{"formula": "Ba₂In₂O₅", "sg": "Ima2", "xc": "HSE06", "ΔH_f [eV atom⁻¹]": -2.11}
{"formula": "johachidolite CaAlB₃O₇", "xc": "r²SCAN", "ΔH_f [eV atom⁻¹]": -2.96}
{"formula": "KIn(SH)4", "sg": "I-4", "xc": "r2SCAN+rVV10", "ΔH_f [eV atom⁻¹]": -0.57}
{"formula": "MgFe₂Rh₄Hg₂H", "sg": "I4/mmm", "xc": "r²SCAN", "ΔH_f [eV atom⁻¹]": -0.22}
{"formula": "Ta₇Nb₂Ga₄C₆", "sg": "P2/m", "xc": "GGA-PBEsol", "ΔH_f [eV atom⁻¹]": -0.61}
{"formula": "RbKCuP", "sg": "P2₁/m", "xc": "r2SCAN+rVV10", "ΔH_f [eV atom⁻¹]": -0.41}
{"formula": "V₂W₁₃MoSnAs", "sg": "I4mm", "xc": "r²SCAN", "ΔH_f [eV atom⁻¹]": -0.04}
{"formula": "K₂Ni₉B₆", "sg": "R3̄c", "xc": "r²SCAN", "ΔH_f [eV atom⁻¹]": -0.14}
{"formula": "C40 NbSi₂", "sg": "P6₂22", "xc": "r²SCAN", "ΔH_f [eV atom⁻¹]": -0.53, "experimental value": "formation enthalpy -32.1 kcal/mol (298 K)"}
{"formula": "SiS₂", "sg": "Ibam", "xc": "HSE06", "ΔH_f [eV atom⁻¹]": -0.76}
{"formula": "TiNb₁₅Co₁₆Ge₁₂Si₄", "sg": "I4̄3m", "xc": "r²SCAN", "ΔH_f [eV atom⁻¹]": -0.53}
{"formula": "Na₃NbO₄", "sg": "C2/m", "xc": "r²SCAN", "ΔH_f [eV atom⁻¹]": -2.44}
{"formula": "La₄Ni₃Os", "sg": "Pmm2", "xc": "r²SCAN", "ΔH_f [eV atom⁻¹]": -0.19}
{"formula": "InSnS₂Cl", "sg": "Pnma", "xc": "r2SCAN+rVV10", "ΔH_f [eV atom⁻¹]": -0.83}
{"formula": "CaVO₂", "sg": "R3̄m", "xc": "r2SCAN+U", "ΔH_f [eV atom⁻¹]": -2.71}
{"formula": "ScZrMnAl₃", "sg": "P6₃mc", "xc": "r²SCAN", "ΔH_f [eV atom⁻¹]": -0.51}
{"formula": "YSF", "sg": "P213", "xc": "r²SCAN", "ΔH_f [eV atom⁻¹]": -3.33}
{"formula": "CdTe", "sg": "Pnnm", "xc": "r2SCAN+rVV10", "ΔH_f [eV atom⁻¹]": -0.50, "experimental value": "CdTe (F-43m): formation enthalpy -92.5 kJ/mol (single crystal, 298 K)"}
{"formula": "LaInBi", "sg": "P4/nmm", "xc": "r2SCAN+rVV10", "ΔH_f [eV atom⁻¹]": -0.83}
{"formula": "Li2Ca9Sn3O4", "sg": "Cmmm", "xc": "r2SCAN+rVV10", "ΔH_f [eV atom⁻¹]": -1.82}
{"formula": "EuHfS₃", "sg": "Pnma", "xc": "r²SCAN", "ΔH_f [eV atom⁻¹]": -2.09}
{"formula": "InAlSb2", "sg": "P-4m2", "xc": "r2SCANh", "ΔH_f [eV atom⁻¹]": -0.29}
{"formula": "CaZnPbAs₂", "sg": "R3̄m", "xc": "rev-vdW-DF2", "ΔH_f [eV atom⁻¹]": -0.61}
{"formula": "AgScHfO₄", "sg": "Pmc2₁", "xc": "r²SCAN", "ΔH_f [eV atom⁻¹]": -2.97}
{"formula": "NdOCl", "sg": "P4/nmm", "xc": "r2SCAN+rVV10", "ΔH_f [eV atom⁻¹]": -3.47, "experimental value": "formation enthalpy -241.7 kcal/mol (298 K)"}
{"formula": "Ni₁₁CuB₁₂", "sg": "Cm", "xc": "r²SCAN", "ΔH_f [eV atom⁻¹]": -0.19}
{"formula": "TaNb₃Fe₄Ru₄Al₄", "sg": "P4̄3m", "xc": "r²SCAN", "ΔH_f [eV atom⁻¹]": -0.47}
{"formula": "Rb₂CaCdF₆", "sg": "P4/mcc", "xc": "r²SCAN", "ΔH_f [eV atom⁻¹]": -3.22}
{"formula": "Ag₁₅Cd₄O₂₀", "sg": "R3c", "xc": "r²SCAN", "ΔH_f [eV atom⁻¹]": -0.36}
{"formula": "Y₂ZnSe₄", "sg": "P6₃mc", "xc": "r2SCAN+rVV10", "ΔH_f [eV atom⁻¹]": -1.76}
{"formula": "S₃O₈", "sg": "P1", "xc": "HSEsol", "ΔH_f [eV atom⁻¹]": -1.09}
{"formula": "PdTe₁₅S₇O₅₂(SO₄)", "sg": "P1", "xc": "r2SCAN+rVV10", "ΔH_f [eV atom⁻¹]": -1.24}